First-principles data

HSE06 + spin-orbit coupling predicts that conduction electrons in CsSbClF<sub>3</sub> (I-42m) has a S (900 K, doping 1e+18 cm⁻³) of -745 uV/K, a S (900 K, doping 1e+19 cm⁻³) of -547 uV/K, a S (900 K, doping 1e+20 cm⁻³) of -348 uV/K and a S (900 K, doping 1e+21 cm⁻³) of -149 uV/K.
r²SCAN + spin-orbit coupling gives valence-band holes in C<sub>5</sub>H<sub>6</sub>BiCl<sub>4</sub>N (Cc) a S (900 K, doping 1e+18 cm⁻³) of 732 uV/K, a S (900 K, doping 1e+19 cm⁻³) of 534 uV/K, a S (900 K, doping 1e+20 cm⁻³) of 336 uV/K and a S (900 K, doping 1e+21 cm⁻³) of 141 uV/K.
r²SCAN + spin-orbit coupling gives valence-band holes in Sr<sub>2</sub>ZnBiP (P2<sub>1</sub>/m) (remark: The undoped crystal's own electrons and holes change the coefficient by 10 μV/K or more up to 10¹⁸ per cm³ at 600 K and up to 10¹⁹ at 900 K, and the second set's often at heavier doping and lower temperature too. Those values hang on the gap, and on giving electrons and holes the same relaxation time. r2SCAN usually makes a gap too narrow. HSE06 gives these bands a gap of 0.68 eV) a S (900 K, doping 1e+18 cm⁻³) of 181 uV/K, a S (900 K, doping 1e+19 cm⁻³) of 241 uV/K and a S (900 K, doping 1e+20 cm⁻³) of 131 uV/K.
HSE06 + spin-orbit coupling predicts that conduction electrons in SrGaSbO (P6<sub>3</sub>mc) has a S (900 K, doping 1e+18 cm⁻³) of -678 uV/K, a S (900 K, doping 1e+19 cm⁻³) of -480 uV/K, a S (900 K, doping 1e+20 cm⁻³) of -285 uV/K and a S (900 K, doping 1e+21 cm⁻³) of -114 uV/K.
r²SCAN + spin-orbit coupling predicts that valence-band holes in Cu<sub>4</sub>Mo<sub>5</sub>O<sub>17</sub> (P-1) (remark: The undoped crystal's own electrons and holes change the coefficient by 10 μV/K or more up to 10¹⁸ per cm³ at 600 K and up to 10²⁰ at 900 K, and the second set's often at heavier doping and lower temperature too. Those values, of which some even have their sign reversed, hang on the gap, and on giving electrons and holes the same relaxation time. r2SCAN usually makes a gap too narrow. HSE06 gives these bands a gap of 1.66 eV; The holes are so heavy that they may hop rather than move in bands, which the calculation assumes) has a S (900 K, doping 1e+18 cm⁻³) of -171 uV/K, a S (900 K, doping 1e+19 cm⁻³) of 69 uV/K, a S (900 K, doping 1e+20 cm⁻³) of 381 uV/K and a S (900 K, doping 1e+21 cm⁻³) of 204 uV/K.
r²SCAN + spin-orbit coupling gives electrons in Ca2SnO4 (Pbam) a S (900 K, doping 1e+18 cm⁻³) of -518 uV/K, a S (900 K, doping 1e+19 cm⁻³) of -322 uV/K and a S (900 K, doping 1e+20 cm⁻³) of -144 uV/K.
HSE06 + spin-orbit coupling predicts that conduction electrons in hexagonal lithium peroxide (P6<sub>3</sub>/mmc) has a S (900 K, doping 1e+18 cm⁻³) of -680 uV/K, a S (900 K, doping 1e+19 cm⁻³) of -482 uV/K, a S (900 K, doping 1e+20 cm⁻³) of -287 uV/K and a S (900 K, doping 1e+21 cm⁻³) of -119 uV/K.
r²SCAN + spin-orbit coupling gives holes in K2NiF4-type Ca2SiO4 (I4/mmm) a S (900 K, doping 1e+18 cm⁻³) of 789 uV/K, a S (900 K, doping 1e+19 cm⁻³) of 591 uV/K, a S (900 K, doping 1e+20 cm⁻³) of 394 uV/K and a S (900 K, doping 1e+21 cm⁻³) of 205 uV/K.